DFT results

compound, symmetry, method, E_f [eV/atom], observed
Sc5Co, C2/m, r2SCAN meta-GGA, -0.06, -
Al5Rh4Zn, P4/mmm, r2SCAN meta-GGA, -0.91, -
Ni12Sn3W, P4/mmm, r2SCAN meta-GGA, -0.10, -
KLiPu2Te4, Cmcm, r2SCAN+rVV10, -1.38, -
AuCaSi3Y, Fmmm, r2SCAN meta-GGA, -0.74, -
C4Ni3O12Rb, R32, r2SCAN+U, -1.46, -
C18H16BrFO2, P1, r2SCAN+rVV10, -0.15, -
RbEuBeF6, P21/m, r2SCAN meta-GGA, -3.67, -
Al3Ni4Si, R3, r2SCAN meta-GGA, -0.63, -
FeNpO6Tl, P-31c, r2SCAN meta-GGA, -1.95, -
CaMgAg4Ga2, R-3m, r2SCAN meta-GGA, -0.17, -
Mn2NpSe4Tl2, C2/m, r2SCAN+rVV10, -0.95, -
As2Ba4Sb, I-42d, r2SCAN+rVV10, -1.29, -
W2RhPt, Pmm2, r2SCAN meta-GGA, -0.22, -
TlMnSnBr6, P312, r2SCAN+U+rVV10, -0.92, -
Sc2AlGe2, Immm, r2SCAN meta-GGA, -0.72, -
CoSn, Pnma, r2SCAN meta-GGA, 0.15, CoSn (P6/mmm): formation enthalpy -7 kcal/mol (298 K)
MoNa2Nb2S6, R32, r2SCAN meta-GGA, -1.34, -
Rb4Ta2S11, Pca21, r2SCAN+rVV10, -1.11, -
Au3GeSr, P4/nmm, r2SCAN meta-GGA, -0.56, -
Cr2V3W, P4/mmm, r2SCAN meta-GGA, 0.01, -
DyPrRb2Te4, P2/m, r2SCAN+rVV10, -1.66, -
IrPt2Y3Zn3, P-62m, r2SCAN meta-GGA, -0.93, -
C5HF4N, Pnma, r2SCAN+rVV10, -0.72, -